AuSiP (space group Cc) by r2SCAN+D4 -> calculated VBM–CBM gap 0.64 eV